First-principles data

## BaAg2Au3 (space group P6/mmm)
LDA results
shear modulus: 30 GPa
Young's modulus: 82 GPa

## Tb6Zr6N11 (space group C2/m)
r²SCAN results
shear modulus: 131 GPa
Young's modulus: 320 GPa

## LaBiO3 (space group P4/nmm)
r²SCAN+U results
shear modulus: 31 GPa
Young's modulus: 76 GPa

## La2CuSiI (space group P63/mmc)
r²SCAN results
shear modulus: 34 GPa
Young's modulus: 84 GPa